Calculated properties

Within rev-vdW-DF2//r2SCAN+rVV10, the etch step *InF + HF(g) → *InF-F + H (on 1 O) (HF splitting its H-F bond; once the site has reacted with 1 HF) on InGaZnO$_4$ (amorphous, clean surface) (at a site with one In that starts bonded to O at 1.98, O at 2.07, O at 2.15, O at 2.56 and F at 2.09 Å, 1.16 nm² cell) (remark: not checked against measurements; one patch of a glass that a learned potential made) is found to have an energy of adsorption before reaction (negative = favourable) of -1.23 eV and an energy change on forming the product from the separated reactants of -1.35 eV.
Within r2SCAN+rVV10, the ligand transfer F* + Sn(acac)2 → acac* + SnF(acac), which hands acac to a top Hf atom (originally bonded to 5 F and 3 O) on fluorinated ($\bar{1}$11) facet of m-HfO$_2$ carrying 18.3 F per square nanometre (1.31 nm² slab cell) (remark: not checked against measurements; the starting site has a lower form; the surface is metastable, as it has a lower form) is found to have an adsorption energy of the reactant in the initial state, negative when bound of -0.83 eV, an overall reaction energy, separated reactants to separated products of -0.73 eV, an energy of the adsorbed products relative to the separated reactants, before desorption of -1.97 eV and a ΔE$_{des}$ of the gaseous product of 1.24 eV.
Within r2SCAN+rVV10, the reaction SiH4(g) → SiH3* + H* (dissociative adsorption) at the two atoms of one dimer (bare Si and bare Si) on clean Si0.5Ge0.5(001)-2×1 (2.46 nm² cell) (remark: not checked against measurements; one random arrangement of the alloy) is found to have a ΔE$_{ads}$ before reaction (negative if bound) of -0.52 eV and an E(product) − E(separated reactants) of -2.21 eV.
Within RPBE//r2SCAN+rVV10, the reaction GeH4(g) → GeH3* + H* (dissociative adsorption; GeH3 goes to the C atom and H to the Si atom) at an atom of a step's edge and the lower terrace's nearest (bare C and bare Si) on 4H-SiC(0001) with single-bilayer steps and hydrogen passivation everywhere but the reaction site (in-plane supercell area 2.62 nm²) (remark: not checked against measurements) is found to have a ΔE$_{ads}$ before reaction (negative if bound) of 0.14 eV and an E(product) − E(separated reactants) of -2.28 eV.
The reaction GaCl3(g) + H* → GaCl2* + HCl(g) (exchange with a surface group; the two bonds swap partners) at a surface Si atom on Si(001)-(2×1):H (in-plane supercell area 2.36 nm²) was studied in ωB97M-V//r2SCAN+rVV10 (remark: not checked against measurements), where its ΔE$_{ads}$ before reaction (negative if bound) equals -0.66 eV, its reaction energy ΔE, separated reactants → separated products equals 0.18 eV, its E(adsorbed products) − E(separated reactants), before desorption equals -0.18 eV and its energy of desorption of the gaseous product equals 0.36 eV.
The reaction H2Se(g) → SeH* + H* (dissociative adsorption) at two bonded surface atoms (bare Ge and bare Ge) on otherwise H-terminated Ge(110) (in-plane supercell area 1.36 nm²) was studied in HSE06-D3(BJ)//r2SCAN+rVV10 with a CCSD(T) cluster correction (remark: not checked against measurements), where its ΔE$_{ads}$ before reaction (negative if bound) equals -0.75 eV and its E(product) − E(separated reactants) equals -2.15 eV.
The reaction CCTBA → CO* + C11H10Co2O5* (dissociative adsorption) on α-Al$_2$O$_3$(0001) with no adsorbates (in-plane supercell area 1.37 nm²) was studied in rev-vdW-DF2//r2SCAN+rVV10 (remark: not checked against measurements; a more strongly bound state lies off this path), where its ΔE$_{ads}$ before reaction (negative if bound) equals -1.24 eV.
Within RPBE//r2SCAN+rVV10, the reaction Si-O-H* + HfCl4 → Si-O-HfCl3* + HCl (next cycle's ligand exchange; following O-H* + SiCl4 → O-SiCl3* + HCl and then O-SiCl3* + H2O → O-SiCl2(OH)* + HCl and then O-SiCl2(OH)* + H2O → O-SiCl(OH)2* + HCl and then O-SiCl(OH)2* + H2O → O-Si(OH)3* + HCl; the grafted Si is bonded to one O of the surface) on hydroxylated α-cristobalite SiO$_2$(101) with 4.9 single silanols per nm² (in-plane supercell area 1.63 nm²) (remark: not checked against measurements) is found to have a ΔE$_{ads}$ before reaction (negative if bound) of -0.01 eV, a reaction energy ΔE, separated reactants → separated products of 0.11 eV, an E(adsorbed products) − E(separated reactants), before desorption of 0.30 eV and an energy of desorption of the gaseous product of -0.18 eV.
Within rev-vdW-DF2//r2SCAN+rVV10, the ligand transfer F* + BCl3 → Cl* + BFCl2, which hands Cl to a top Sc atom (originally bonded to 5 F) on fivefold site of ScF$_3$(100) (1.62 nm² slab cell) (remark: not checked against measurements) is found to have an adsorption energy of the reactant in the initial state, negative when bound of -0.95 eV, an overall reaction energy, separated reactants to separated products of -0.42 eV, an energy of the adsorbed products relative to the separated reactants, before desorption of -1.40 eV and a ΔE$_{des}$ of the gaseous product of 0.98 eV.
Within r2SCAN+rVV10, the ligand transfer F* + Al(CH3)3 → CH3* + AlF(CH3)2, which hands CH3 to a top Hf atom (originally bonded to 6 F) on non-crystalline HfF$_4$ (1.39 nm² slab cell) (remark: not checked against measurements; one site of one small amorphous model) is found to have an adsorption energy of the reactant in the initial state, negative when bound of -1.49 eV, an overall reaction energy, separated reactants to separated products of 0.22 eV, an energy of the adsorbed products relative to the separated reactants, before desorption of -1.63 eV and a ΔE$_{des}$ of the gaseous product of 1.85 eV.
Within RPBE//r2SCAN+rVV10, the reaction SiH2Cl2(g) → SiHCl2* + H* (dissociative adsorption) at the two atoms of one dimer (bare Si and bare Si) on clean Si(001)-(2×1) with one top-layer Sb neighbour that is not bonded to the reaction site, at the nearest like site (in-plane supercell area 2.36 nm²) (remark: not checked against measurements) is found to have a ΔE$_{ads}$ before reaction (negative if bound) of 0.12 eV, an E(product) − E(separated reactants) of -1.70 eV and a ΔE$_{rxn}$ from the separated reactants to the product, at the most favourable site found of -1.66 eV.
The ligand transfer F* + Hhfac → hfac* + HF, which hands hfac to a top Al atom (originally bonded to 5 F) on α-AlF3(01-12) at its fivefold site (1.92 nm² cell) was studied in HSE06-D3(BJ)//r2SCAN+rVV10 (remark: not checked against measurements), where its adsorption energy of the reactant in the initial state, negative when bound equals -1.58 eV and its overall reaction energy, separated reactants to separated products equals -0.94 eV.
Within HSE06-D3(BJ)//r2SCAN+rVV10 with a CCSD(T) cluster correction, the etch step ClF3(g) → ClF2 (near the surface, with no covalent bond to it) + F (held as an anion, near the surface but with no covalent bond to it), with none of the surface's bonds parted (the first reaction of ClF3 near the Si-N back bond (to *NH) of (*N)2(*NH)SiF) on (0001) surface of β-Si$_3$N$_4$ with 6.0 NH$_2$ nm⁻² and 6.0 NH nm⁻² (1.50 nm² slab cell) (remark: not checked against measurements) is found to have an adsorption energy of the reactant in the initial state, negative when bound of -0.43 eV.
The reaction Al(CH3)3(g) + H* → Al(CH3)2* + CH4(g) (exchange with a surface group; the molecule's C atom bonds to the surface group's H atom, and the rest of the molecule stays on the surface) at a surface N atom on H-terminated GaN(000$\bar{1}$) (0.75 ML H coverage, 1.05 nm² surface cell) was studied in ωB97M-V//r2SCAN+rVV10 (remark: not checked against measurements), where its ΔE$_{ads}$ before reaction (negative if bound) equals -2.38 eV, its reaction energy ΔE, separated reactants → separated products equals -1.68 eV, its E(adsorbed products) − E(separated reactants), before desorption equals -1.90 eV and its energy of desorption of the gaseous product equals 0.22 eV.
Within rev-vdW-DF2//r2SCAN+rVV10, the reaction SiH4(g) + Cl* → H* + SiH3Cl(g) (exchange with a surface group; the two bonds swap partners) at a surface Si atom on Cl-terminated Si$_{0.75}$Ge$_{0.25}$(001)-(2×1), pseudomorphically strained to Si (−1.0%) (in-plane supercell area 2.36 nm²) (remark: not checked against measurements; one random arrangement of the alloy) is found to have a ΔE$_{ads}$ before reaction (negative if bound) of -0.13 eV, a reaction energy ΔE, separated reactants → separated products of 0.01 eV and an E(adsorbed products) − E(separated reactants), before desorption of 0.08 eV.
The ligand transfer F* + BCl3 → Cl* + BFCl2, which hands Cl to a top Al atom (originally bonded to 4 F and 2 O) on amorphous AlOF (1.39 nm² cell) was studied in rev-vdW-DF2//r2SCAN+rVV10 (remark: not checked against measurements; one site of one small amorphous model; the starting site has a lower form), where its adsorption energy of the reactant in the initial state, negative when bound equals -0.34 eV, its overall reaction energy, separated reactants to separated products equals -0.23 eV, its energy of the adsorbed products relative to the separated reactants, before desorption equals -0.75 eV and its ΔE$_{des}$ of the gaseous product equals 0.51 eV.
The reaction SiH2Cl2(g) → SiH2Cl* + Cl* (dissociative adsorption; SiH2Cl goes to the As atom and Cl to the Si atom) at the two atoms of one dimer (bare Si and bare As) on otherwise H-covered Si(001)-2×1 (2.36 nm² cell) was studied in rev-vdW-DF2//r2SCAN+rVV10 (remark: not checked against measurements), where its ΔE$_{ads}$ before reaction (negative if bound) equals -0.30 eV and its E(product) − E(separated reactants) equals -0.37 eV.
The reaction O-H* + WF6 → O-WF5* + HF (first ligand exchange) on hydroxylated wurtzite ZnO(0001), with 5.6 bridging OH per nm² (1.08 nm² cell) was studied in rev-vdW-DF2//r2SCAN+rVV10 (remark: not checked against measurements; a more strongly bound state lies off this path; other bonds change too; the polar slab has an unscreened field), where its ΔE$_{ads}$ before reaction (negative if bound) equals -2.44 eV.
Within RPBE//r2SCAN+rVV10, the reaction CoCp(CO)2 → Co(C5H5)(CO)* + CO* (dissociative adsorption) on W(110) clean surface (in-plane supercell area 1.13 nm²) (remark: not checked against measurements) is found to have a ΔE$_{ads}$ before reaction (negative if bound) of -2.06 eV, an E(product) − E(separated reactants) of -2.64 eV and a ΔE$_{rxn}$ from the separated reactants to the product, at the most favourable site found of -2.89 eV.
Within RPBE//r2SCAN+rVV10, the reaction O-H* + MoO2Cl2 → O-MoO2Cl* + HCl (first ligand exchange) on hydroxylated β-Ga2O3(010), with 5.8 terminal OH and 5.8 bridging OH per nm² (1.37 nm² cell) (remark: not checked against measurements) is found to have a ΔE$_{ads}$ before reaction (negative if bound) of -0.12 eV, a reaction energy ΔE, separated reactants → separated products of 0.17 eV, a reaction energy from separated reactants to separated products, best site found of 0.14 eV, an E(adsorbed products) − E(separated reactants), before desorption of 0.33 eV and an energy of desorption of the gaseous product of -0.16 eV.